## monoclinic HfO2 (#14), complex formed by a vacancy on the O sublattice and a Mg dopant on a Hf site (V_O–Mg_Hf), charge +1, spin 1/2, on the O site with 3 Hf at a mean 2.08 Å, about C1 symmetry, nucleus: Hf with 7 O at 2.02 to 2.24 Å, 2.18 Å from the atom with the most spin
r²SCAN on HSE06 geometries results
remark: this charge is never the stable one; the isotropic part lacks core polarization
isotropic ¹⁷⁷Hf hyperfine coupling a: -16.4 MHz
axial ¹⁷⁷Hf hyperfine coupling b (A∥ = a + 2b): -0.54 MHz

## HfZrO4 (Pc), N on O's site, polar orthorhombic phase, Hf and Zr in alternate (001) planes, charge 0, spin 1/2, on the O site with 2 Hf and 1 Zr at a mean 2.11 Å, about C1 symmetry, nucleus: Hf with 6 O at 2.04 to 2.24 Å and 1 N at 2.18 Å, 2.18 Å from the atom with the most spin
HSE06 hybrid DFT results
remark: this charge is never the stable one; the isotropic part lacks core polarization
isotropic ¹⁷⁷Hf hyperfine coupling a: -18.3 MHz
axial ¹⁷⁷Hf hyperfine coupling b (A∥ = a + 2b): -0.68 MHz